Relaxed structures from a DFT study of Rh(EtCp)(chd) adsorbed on Rh(211) precovered with 1.1 (EtCp) per nm²

They can include metastable forms and reference structures, such as a clean host or a free molecule. Learned potentials proposed many of the starting structures, and made any amorphous part.

A slab (C27H35Rh121), relaxed in rev-vdW-DF2 with the first 60 atoms held:
183
Lattice="13.4753 0 0 -2.6951 13.2031 0 0 0 27.5" pbc="T T F"
Rh 6.738 0 6
Rh -0.27 1.32 6
Rh 6.199 2.641 6
Rh -0.808 3.961 6
Rh 5.66 5.281 6
Rh -1.347 6.601 6
Rh 5.121 7.922 6
Rh -1.887 9.242 6
Rh 4.582 10.562 6
Rh -2.426 11.883 6
Rh 2.156 0.44 6.778
Rh 8.624 1.76 6.778
Rh 1.617 3.081 6.778
Rh 8.085 4.401 6.778
Rh 1.078 5.721 6.778
Rh 7.546 7.042 6.778
Rh 0.539 8.362 6.778
Rh 7.007 9.682 6.778
Rh 0 11.002 6.778
Rh 6.468 12.323 6.778
Rh 11.05 0.88 7.556
Rh 4.043 2.2 7.556
Rh 10.511 3.521 7.556
Rh 3.504 4.841 7.556
Rh 9.972 6.161 7.556
Rh 2.965 7.482 7.556
Rh 9.433 8.802 7.556
Rh 2.426 10.122 7.556
Rh 8.894 11.443 7.556
Rh 1.887 12.763 7.556
Rh 0 0 8.334
Rh 6.468 1.32 8.334
Rh -0.539 2.641 8.334
Rh 5.929 3.961 8.334
Rh -1.078 5.281 8.334
Rh 5.39 6.601 8.334
Rh -1.617 7.922 8.334
Rh 4.851 9.242 8.334
Rh -2.156 10.562 8.334
Rh 4.312 11.883 8.334
Rh 8.894 0.44 9.112
Rh 1.887 1.76 9.112
Rh 8.355 3.081 9.112
Rh 1.347 4.401 9.112
Rh 7.816 5.721 9.112
Rh 0.808 7.042 9.112
Rh 7.277 8.362 9.112
Rh 0.27 9.682 9.112
Rh 6.738 11.002 9.112
Rh -0.269 12.323 9.112
Rh 4.312 0.88 9.89
Rh 10.78 2.2 9.89
Rh 3.773 3.521 9.89
Rh 10.241 4.841 9.89
Rh 3.234 6.161 9.89
Rh 9.702 7.482 9.89
Rh 2.695 8.802 9.89
Rh 9.163 10.122 9.89
Rh 2.156 11.443 9.89
Rh 8.624 12.763 9.89
Rh 12.11 6.589 10.641
Rh 4.573 10.56 10.642
Rh 11.032 11.888 10.645
Rh 6.72 -0.001 10.656
Rh 13.191 1.321 10.655
Rh 6.19 2.642 10.657
Rh 12.654 3.953 10.659
Rh 5.641 5.279 10.675
Rh 5.105 7.92 10.656
Rh 11.568 9.231 10.654
Rh 2.134 0.452 11.418
Rh 8.613 1.765 11.411
Rh 1.61 3.078 11.432
Rh 8.076 4.39 11.416
Rh 1.062 5.71 11.402
Rh 7.519 7.032 11.407
Rh 0.503 8.332 11.438
Rh 6.981 9.678 11.398
Rh -0.028 10.997 11.396
Rh 6.438 12.326 11.399
Rh 11.054 0.876 12.219
Rh 4.051 2.21 12.19
Rh 10.514 3.51 12.197
Rh 3.517 4.835 12.227
Rh 9.97 6.155 12.213
Rh 2.942 7.469 12.194
Rh 9.413 8.808 12.193
Rh 2.406 10.116 12.162
Rh 8.893 11.44 12.185
Rh 1.889 12.78 12.177
Rh 0.012 0.009 13.004
Rh 6.477 1.329 13.021
Rh -0.528 2.635 13.033
Rh 5.931 3.955 13.034
Rh 12.374 5.265 12.976
Rh 11.833 7.922 13.048
Rh 4.844 9.243 13.032
Rh -2.152 10.575 12.987
Rh 4.295 11.883 13.029
Rh 5.36 6.6 13.056
Rh 8.872 0.398 13.678
Rh 1.333 4.394 13.675
Rh 7.782 5.751 13.682
Rh 7.252 8.368 13.702
Rh 0.217 9.697 13.731
Rh 6.701 10.996 13.682
Rh -0.277 12.303 13.676
Rh 8.297 3.067 13.821
Rh 0.702 7.021 13.832
Rh 1.841 1.74 13.865
Rh 4.275 0.84 14.444
Rh 9.665 7.486 14.438
Rh 2.659 8.852 14.398
Rh 2.114 11.416 14.387
Rh 8.618 12.763 14.441
Rh 10.721 2.161 14.469
Rh 3.735 3.506 14.486
Rh 10.152 4.831 14.491
Rh 3.169 6.265 14.52
Rh 9.126 10.099 14.497
Rh -1.882 9.298 15.343
H -1.217 6.233 15.613
H 0.729 4.9 15.744
C 0.901 5.991 15.836
C -0.287 6.793 15.766
C 2.087 1.682 16.028
C 8.446 3.07 15.974
H 1.294 9.291 16.016
C 9.614 11.434 16.115
H 7.295 5.658 16.234
H 6.775 8.439 16.226
H -1.71 12.126 16.217
C 3.148 0.678 16.273
C 9.503 2.073 16.257
H 7.405 2.867 16.252
C 2.727 2.988 16.313
C 9.036 4.397 16.298
H 9.126 12.437 16.336
H 1.055 1.493 16.351
C 2.145 6.465 16.41
C 11.063 11.313 16.389
H 9.28 1.039 16.528
C -0.431 8.065 16.485
C 4.397 1.337 16.559
C 4.128 2.781 16.556
C 10.72 2.766 16.576
C 10.433 4.2 16.586
C 8.981 10.217 16.635
H 6.974 10.927 16.623
H 0.25 12.846 16.556
H 2.155 3.827 16.705
H 6.513 1.06 16.796
C 8.183 5.493 16.878
H 2.771 5.688 16.878
H 8.745 6.443 16.872
C 0.902 8.692 16.884
H 4.795 3.508 17.024
H 2.855 12.813 17.045
H 11.591 2.327 17.065
H 11.066 4.925 17.103
C 5.574 0.696 17.245
C 6.88 8.858 17.245
C 10.076 9.406 17.186
C 7.582 10.211 17.206
C 11.279 10.192 17.243
C 1.992 7.686 17.314
H -1.08 7.898 17.365
H 2.952 8.217 17.432
H 5.87 8.957 17.67
H 0.768 9.443 17.681
H 9.913 8.49 17.755
H 7.435 8.131 17.856
H -1.351 10.039 17.911
H 7.643 10.615 18.238
H 7.159 4.208 18.322
C 7.726 5.152 18.305
H 1.733 7.295 18.32
H 7.078 5.943 18.711
C 5.584 0.954 18.759
H 5.653 2.03 18.981
H 8.59 5.033 18.977
H 6.444 0.457 19.232
H 4.665 0.574 19.23

A slab (C27H35Rh121), relaxed in rev-vdW-DF2 with the first 60 atoms held:
183
Lattice="13.4753 0 0 -2.6951 13.2031 0 0 0 27.5" pbc="T T F"
Rh 6.738 0 6
Rh -0.27 1.32 6
Rh 6.199 2.641 6
Rh -0.808 3.961 6
Rh 5.66 5.281 6
Rh -1.347 6.601 6
Rh 5.121 7.922 6
Rh -1.887 9.242 6
Rh 4.582 10.562 6
Rh -2.426 11.883 6
Rh 2.156 0.44 6.778
Rh 8.624 1.76 6.778
Rh 1.617 3.081 6.778
Rh 8.085 4.401 6.778
Rh 1.078 5.721 6.778
Rh 7.546 7.042 6.778
Rh 0.539 8.362 6.778
Rh 7.007 9.682 6.778
Rh 0 11.002 6.778
Rh 6.468 12.323 6.778
Rh 11.05 0.88 7.556
Rh 4.043 2.2 7.556
Rh 10.511 3.521 7.556
Rh 3.504 4.841 7.556
Rh 9.972 6.161 7.556
Rh 2.965 7.482 7.556
Rh 9.433 8.802 7.556
Rh 2.426 10.122 7.556
Rh 8.894 11.443 7.556
Rh 1.887 12.763 7.556
Rh 0 0 8.334
Rh 6.468 1.32 8.334
Rh -0.539 2.641 8.334
Rh 5.929 3.961 8.334
Rh -1.078 5.281 8.334
Rh 5.39 6.601 8.334
Rh -1.617 7.922 8.334
Rh 4.851 9.242 8.334
Rh -2.156 10.562 8.334
Rh 4.312 11.883 8.334
Rh 8.894 0.44 9.112
Rh 1.887 1.76 9.112
Rh 8.355 3.081 9.112
Rh 1.347 4.401 9.112
Rh 7.816 5.721 9.112
Rh 0.808 7.042 9.112
Rh 7.277 8.362 9.112
Rh 0.27 9.682 9.112
Rh 6.738 11.002 9.112
Rh -0.269 12.323 9.112
Rh 4.312 0.88 9.89
Rh 10.78 2.2 9.89
Rh 3.773 3.521 9.89
Rh 10.241 4.841 9.89
Rh 3.234 6.161 9.89
Rh 9.702 7.482 9.89
Rh 2.695 8.802 9.89
Rh 9.163 10.122 9.89
Rh 2.156 11.443 9.89
Rh 8.624 12.763 9.89
Rh 12.111 6.589 10.64
Rh 4.573 10.56 10.642
Rh 11.031 11.889 10.646
Rh 6.721 0 10.656
Rh 13.19 1.321 10.658
Rh 6.19 2.642 10.658
Rh 12.654 3.952 10.659
Rh 5.641 5.278 10.675
Rh 5.105 7.92 10.656
Rh 11.569 9.232 10.653
Rh 2.133 0.452 11.419
Rh 8.614 1.766 11.414
Rh 1.609 3.077 11.434
Rh 8.076 4.389 11.416
Rh 1.063 5.709 11.4
Rh 7.518 7.031 11.407
Rh 0.505 8.331 11.436
Rh 6.981 9.678 11.399
Rh -0.028 10.997 11.396
Rh 6.439 12.327 11.4
Rh 11.053 0.879 12.228
Rh 4.05 2.21 12.19
Rh 10.515 3.512 12.196
Rh 3.516 4.833 12.228
Rh 9.968 6.162 12.207
Rh 2.942 7.468 12.193
Rh 9.414 8.81 12.191
Rh 2.409 10.116 12.16
Rh 8.892 11.442 12.186
Rh 1.889 12.78 12.176
Rh 0.008 0.007 13.011
Rh 6.477 1.329 13.021
Rh -0.531 2.635 13.037
Rh 5.932 3.956 13.034
Rh 12.376 5.265 12.973
Rh 11.837 7.923 13.048
Rh 4.843 9.242 13.031
Rh -2.151 10.576 12.99
Rh 4.295 11.882 13.028
Rh 5.362 6.598 13.055
Rh 8.869 0.4 13.683
Rh 1.333 4.391 13.675
Rh 7.782 5.754 13.685
Rh 7.251 8.366 13.7
Rh 0.221 9.697 13.727
Rh 6.699 10.994 13.684
Rh -0.279 12.302 13.678
Rh 8.296 3.066 13.829
Rh 0.705 7.02 13.828
Rh 1.839 1.737 13.868
Rh 4.277 0.838 14.44
Rh 9.666 7.486 14.432
Rh 2.661 8.851 14.397
Rh 2.114 11.415 14.385
Rh 8.597 12.752 14.442
Rh 10.71 2.169 14.483
Rh 3.735 3.502 14.487
Rh 10.162 4.843 14.466
Rh 3.172 6.263 14.519
Rh 9.126 10.093 14.494
Rh -1.877 9.289 15.341
H -1.206 6.227 15.607
H 0.738 4.891 15.741
C 0.91 5.983 15.835
C -0.277 6.786 15.761
C 2.097 1.667 16.03
C 8.431 3.105 15.985
H 1.306 9.281 16.008
H 6.867 8.202 16.134
C 9.556 11.36 16.171
C 3.159 0.663 16.271
C 9.52 2.144 16.288
H 7.395 2.886 16.268
C 2.738 2.974 16.316
C 9.002 4.444 16.256
H -1.804 12.16 16.268
H 1.068 1.475 16.356
C 2.153 6.455 16.411
C 11.008 11.314 16.44
H 8.998 12.315 16.396
H 8.382 5.3 16.527
C -0.42 8.058 16.482
H 0.258 12.83 16.549
H 9.323 1.115 16.599
C 4.409 1.322 16.554
C 4.139 2.765 16.554
C 10.727 2.869 16.593
C 10.394 4.299 16.567
C 9.001 10.084 16.637
H 2.167 3.811 16.713
H 6.94 10.638 16.7
H 6.526 1.024 16.754
H 2.779 5.677 16.879
C 0.914 8.684 16.878
H 12.813 2.934 17.037
H 4.81 3.492 17.017
H 2.858 12.793 17.04
H 12.122 1.308 17.061
H 11.008 5.048 17.073
C 5.592 0.678 17.226
C 7.025 8.531 17.18
C 10.148 9.318 17.156
C 7.616 9.938 17.223
C 11.298 10.179 17.247
C 11.924 2.355 17.345
C 2.001 7.678 17.312
H -1.061 7.887 17.367
H 2.961 8.208 17.431
H 7.685 7.792 17.664
H 10.033 8.386 17.71
H 6.049 8.501 17.687
H 0.782 9.439 17.672
H -1.313 10.053 17.896
H 1.738 7.289 18.319
H 7.667 10.274 18.279
C 5.636 0.955 18.736
H 5.732 2.031 18.942
C 11.74 2.455 18.867
H 6.494 0.445 19.199
H 4.718 0.599 19.228
H 10.875 1.859 19.196
H 11.568 3.496 19.179
H 12.632 2.085 19.394

A slab (C27H35Rh121), relaxed in rev-vdW-DF2 with the first 60 atoms held:
183
Lattice="13.4753 0 0 -2.6951 13.2031 0 0 0 27.5" pbc="T T F"
Rh 6.738 0 6
Rh -0.27 1.32 6
Rh 6.199 2.641 6
Rh -0.808 3.961 6
Rh 5.66 5.281 6
Rh -1.347 6.601 6
Rh 5.121 7.922 6
Rh -1.887 9.242 6
Rh 4.582 10.562 6
Rh -2.426 11.883 6
Rh 2.156 0.44 6.778
Rh 8.624 1.76 6.778
Rh 1.617 3.081 6.778
Rh 8.085 4.401 6.778
Rh 1.078 5.721 6.778
Rh 7.546 7.042 6.778
Rh 0.539 8.362 6.778
Rh 7.007 9.682 6.778
Rh 0 11.002 6.778
Rh 6.468 12.323 6.778
Rh 11.05 0.88 7.556
Rh 4.043 2.2 7.556
Rh 10.511 3.521 7.556
Rh 3.504 4.841 7.556
Rh 9.972 6.161 7.556
Rh 2.965 7.482 7.556
Rh 9.433 8.802 7.556
Rh 2.426 10.122 7.556
Rh 8.894 11.443 7.556
Rh 1.887 12.763 7.556
Rh 0 0 8.334
Rh 6.468 1.32 8.334
Rh -0.539 2.641 8.334
Rh 5.929 3.961 8.334
Rh -1.078 5.281 8.334
Rh 5.39 6.601 8.334
Rh -1.617 7.922 8.334
Rh 4.851 9.242 8.334
Rh -2.156 10.562 8.334
Rh 4.312 11.883 8.334
Rh 8.894 0.44 9.112
Rh 1.887 1.76 9.112
Rh 8.355 3.081 9.112
Rh 1.347 4.401 9.112
Rh 7.816 5.721 9.112
Rh 0.808 7.042 9.112
Rh 7.277 8.362 9.112
Rh 0.27 9.682 9.112
Rh 6.738 11.002 9.112
Rh -0.269 12.323 9.112
Rh 4.312 0.88 9.89
Rh 10.78 2.2 9.89
Rh 3.773 3.521 9.89
Rh 10.241 4.841 9.89
Rh 3.234 6.161 9.89
Rh 9.702 7.482 9.89
Rh 2.695 8.802 9.89
Rh 9.163 10.122 9.89
Rh 2.156 11.443 9.89
Rh 8.624 12.763 9.89
Rh 13.185 1.322 10.648
Rh 12.649 3.957 10.649
Rh 12.109 6.591 10.64
Rh 4.571 10.555 10.646
Rh 11.031 11.882 10.644
Rh 6.184 2.643 10.655
Rh 5.643 5.282 10.665
Rh 5.106 7.919 10.657
Rh 11.57 9.232 10.655
Rh 4.021 13.201 10.655
Rh 2.134 0.435 11.394
Rh 8.605 1.764 11.416
Rh 1.603 3.089 11.412
Rh 8.065 4.387 11.425
Rh 1.059 5.723 11.395
Rh 7.52 7.033 11.409
Rh 0.505 8.342 11.444
Rh 6.982 9.676 11.399
Rh -0.019 10.994 11.404
Rh 6.445 12.323 11.397
Rh 11.055 0.874 12.214
Rh 4.052 2.192 12.206
Rh 10.51 3.51 12.191
Rh 3.511 4.852 12.187
Rh 9.967 6.157 12.21
Rh 2.939 7.492 12.197
Rh 9.419 8.811 12.197
Rh 2.411 10.135 12.201
Rh 8.895 11.437 12.186
Rh 1.891 12.772 12.187
Rh 0.013 0.018 13.002
Rh 6.479 1.325 12.999
Rh 12.933 2.643 13.019
Rh 5.922 3.96 13.04
Rh 12.375 5.262 12.965
Rh 11.839 7.922 13.041
Rh 4.847 9.245 13.039
Rh -2.14 10.578 12.997
Rh 4.306 11.876 13.007
Rh 5.358 6.604 13.053
Rh 8.885 0.395 13.677
Rh 1.89 1.763 13.694
Rh 1.334 4.374 13.688
Rh 7.779 5.751 13.684
Rh 7.26 8.37 13.707
Rh 0.234 9.703 13.742
Rh 6.714 10.994 13.689
Rh -0.309 12.346 13.68
Rh 8.3 3.064 13.827
Rh 0.711 7.006 13.819
Rh 3.726 3.538 14.408
Rh 9.67 7.481 14.436
Rh 2.658 8.827 14.411
Rh 8.627 12.756 14.437
Rh 4.296 0.915 14.537
Rh 10.723 2.16 14.466
Rh 10.152 4.83 14.485
Rh 3.169 6.215 14.516
Rh 9.157 10.1 14.513
Rh 2.102 11.472 14.481
Rh -1.845 9.236 15.345
H -1.235 6.135 15.543
H 0.678 4.736 15.671
C -0.293 6.667 15.724
C 0.877 5.83 15.773
H 6.913 0.787 16.046
C 8.459 3.067 15.983
H 1.365 9.075 16.068
C 9.716 11.409 16.124
C 5.909 0.388 16.175
H 7.307 5.659 16.243
H 6.843 8.476 16.25
H 4.903 11.299 16.234
H -1.592 12.074 16.171
C 9.525 2.075 16.262
H 7.424 2.869 16.287
C 9.049 4.397 16.299
C 2.944 12.149 16.317
H 9.247 12.418 16.334
C 2.12 6.239 16.395
C 11.171 11.273 16.371
H 9.316 1.041 16.544
C -0.415 7.917 16.48
C 1.512 12.045 16.509
C 3.664 0.21 16.569
C 4.76 1.143 16.578
C 10.741 2.775 16.57
C 10.448 4.206 16.579
C 9.084 10.201 16.659
H 7.096 10.946 16.713
H 2.695 5.405 16.832
H 3.662 10.177 16.785
H 2.648 0.451 16.878
H 4.742 2.182 16.908
C 8.2 5.495 16.881
H 8.766 6.444 16.865
C 0.934 8.478 16.919
C 4.001 11.225 16.868
H 11.621 2.34 17.047
H 0.999 11.199 16.966
H 11.08 4.935 17.091
C 10.183 9.381 17.195
C 11.39 10.161 17.237
C 1.973 7.421 17.348
H -1.093 7.76 17.339
C 6.981 8.859 17.279
C 7.7 10.204 17.263
H 2.945 7.913 17.526
H 5.986 8.948 17.739
H 0.815 9.208 17.738
H 7.548 8.108 17.847
H 10.018 8.472 17.775
H -1.229 10.002 17.89
H 7.177 4.226 18.338
C 7.754 5.163 18.313
H 1.661 6.997 18.325
H 7.789 10.578 18.305
C 4.337 11.566 18.328
H 4.725 12.593 18.414
H 7.116 5.961 18.721
H 5.1 10.882 18.727
H 8.623 5.04 18.978
H 3.442 11.492 18.965

A slab (C27H35Rh121), relaxed in rev-vdW-DF2 with the first 60 atoms held:
183
Lattice="13.4753 0 0 -2.6951 13.2031 0 0 0 32.5" pbc="T T F"
Rh 6.738 0 6
Rh -0.27 1.32 6
Rh 6.199 2.641 6
Rh -0.808 3.961 6
Rh 5.66 5.281 6
Rh -1.347 6.601 6
Rh 5.121 7.922 6
Rh -1.887 9.242 6
Rh 4.582 10.562 6
Rh -2.426 11.883 6
Rh 2.156 0.44 6.778
Rh 8.624 1.76 6.778
Rh 1.617 3.081 6.778
Rh 8.085 4.401 6.778
Rh 1.078 5.721 6.778
Rh 7.546 7.042 6.778
Rh 0.539 8.362 6.778
Rh 7.007 9.682 6.778
Rh 0 11.002 6.778
Rh 6.468 12.323 6.778
Rh 11.05 0.88 7.556
Rh 4.043 2.2 7.556
Rh 10.511 3.521 7.556
Rh 3.504 4.841 7.556
Rh 9.972 6.161 7.556
Rh 2.965 7.482 7.556
Rh 9.433 8.802 7.556
Rh 2.426 10.122 7.556
Rh 8.894 11.443 7.556
Rh 1.887 12.763 7.556
Rh 0 0 8.334
Rh 6.468 1.32 8.334
Rh -0.539 2.641 8.334
Rh 5.929 3.961 8.334
Rh -1.078 5.281 8.334
Rh 5.39 6.601 8.334
Rh -1.617 7.922 8.334
Rh 4.851 9.242 8.334
Rh -2.156 10.562 8.334
Rh 4.312 11.883 8.334
Rh 8.894 0.44 9.112
Rh 1.887 1.76 9.112
Rh 8.355 3.081 9.112
Rh 1.347 4.401 9.112
Rh 7.816 5.721 9.112
Rh 0.808 7.042 9.112
Rh 7.277 8.362 9.112
Rh 0.27 9.682 9.112
Rh 6.738 11.002 9.112
Rh -0.269 12.323 9.112
Rh 4.312 0.88 9.89
Rh 10.78 2.2 9.89
Rh 3.773 3.521 9.89
Rh 10.241 4.841 9.89
Rh 3.234 6.161 9.89
Rh 9.702 7.482 9.89
Rh 2.695 8.802 9.89
Rh 9.163 10.122 9.89
Rh 2.156 11.443 9.89
Rh 8.624 12.763 9.89
Rh 6.717 -0.001 10.666
Rh 13.185 1.317 10.659
Rh 6.183 2.638 10.657
Rh 12.65 3.958 10.66
Rh 5.643 5.274 10.659
Rh 12.108 6.601 10.665
Rh 5.101 7.919 10.659
Rh 11.573 9.24 10.657
Rh 4.565 10.56 10.66
Rh 11.033 11.876 10.659
Rh 2.128 0.424 11.398
Rh 8.593 1.766 11.419
Rh 1.598 3.076 11.385
Rh 8.06 4.383 11.419
Rh 1.055 5.728 11.39
Rh 7.518 7.026 11.398
Rh 0.508 8.367 11.419
Rh 6.988 9.678 11.384
Rh -0.025 10.985 11.419
Rh 6.444 12.33 11.391
Rh 11.046 0.904 12.199
Rh 4.043 2.19 12.178
Rh 10.51 3.521 12.189
Rh 3.501 4.852 12.178
Rh 9.975 6.142 12.197
Rh 2.962 7.504 12.197
Rh 9.433 8.792 12.177
Rh 2.424 10.123 12.189
Rh 8.891 11.454 12.178
Rh 1.89 12.743 12.2
Rh 13.464 0.013 13.036
Rh 6.462 1.317 13.045
Rh -0.535 2.651 13.036
Rh 5.923 3.961 13.039
Rh 12.398 5.272 13.029
Rh 5.38 6.615 13.036
Rh 11.853 7.918 13.043
Rh 4.856 9.253 13.035
Rh 11.313 10.562 13.039
Rh 4.31 11.873 13.03
Rh 8.88 0.403 13.681
Rh 1.864 1.769 13.692
Rh 1.335 4.389 13.69
Rh 7.784 5.752 13.681
Rh 0.795 7.004 13.681
Rh 7.254 8.372 13.692
Rh 6.725 10.991 13.69
Rh -0.303 12.352 13.681
Rh 8.302 3.068 13.82
Rh 0.217 9.665 13.819
Rh 4.243 0.901 14.414
Rh 3.714 3.508 14.412
Rh 3.184 6.115 14.41
Rh 9.635 7.504 14.411
Rh 9.103 10.111 14.412
Rh 8.574 12.718 14.411
Rh 10.723 2.169 14.472
Rh 10.163 4.846 14.468
Rh 2.64 8.77 14.466
Rh 2.071 11.446 14.475
C 8.429 3.101 15.978
H -0.618 5.7 16.026
C 0.338 9.672 15.978
H 4.711 12.346 16.031
H -0.697 9.432 16.25
C 9.516 2.138 16.27
H 7.393 2.874 16.255
C 9.007 4.434 16.259
C 1.433 8.718 16.263
C 0.903 11.008 16.265
H 8.39 5.288 16.547
H 0.278 11.859 16.548
H 9.321 1.108 16.572
C 10.716 2.866 16.567
C 10.402 4.303 16.592
H 1.25 7.685 16.561
C 2.626 9.458 16.561
C 2.297 10.89 16.603
H 3.517 9.046 17.037
H 11.599 2.447 17.052
H -0.314 4.351 17.137
C -0.78 5.345 17.058
H 5.063 10.992 17.121
C 4.571 11.975 17.061
H 10.757 6.303 17.25
H 2.615 12.885 17.287
C 11.201 5.302 17.386
C 3.083 11.893 17.406
H -0.254 6.021 17.75
H 5.09 12.656 17.752
H 11.073 5.048 18.458
H 2.968 11.623 18.476
H 1.025 8.429 19.304
H 2.72 8.891 19.363
H 0.105 10.91 19.774
H 2.446 6.464 19.865
C 1.876 8.557 19.994
C 2.23 7.217 20.635
C 0.679 10.777 20.689
H 11.633 8.229 20.812
C 1.55 9.656 20.961
H 1.401 6.854 21.259
H 3.121 7.299 21.275
C 0.74 11.686 21.786
H -0.741 6.278 21.862
C -1.591 8.252 21.879
H 0.197 12.623 21.872
H 10.599 10.045 22.247
C 2.111 9.877 22.254
C -1.364 6.899 22.523
Rh -0.089 9.672 22.467
H 11.145 6.367 22.617
C 11.318 9.326 22.644
H 2.813 9.224 22.764
C 1.598 11.119 22.771
H 1.847 11.556 23.734
H 0.294 6.588 23.91
C -0.697 7.068 23.9
C -1.58 9.477 23.946
C -0.535 8.536 24.233
H -1.834 10.318 24.593
H -1.288 6.568 24.691
H 0.081 8.748 25.114
